Within r²SCAN, rock-salt YSe (at 3 GPa) is found to have a calculated VBM–CBM gap of 0.0 eV. Experimentally, YSe (Fm-3m) at ambient pressure has a band gap of 0 eV (a metal, no gap).
Within HISS, UAu2 in P6/mmm (remark: not the ground state; doubtful: it relaxed to a cell whose proportions differ from the given one's by over 8%) is found to have a calculated VBM–CBM gap of 0.0 eV.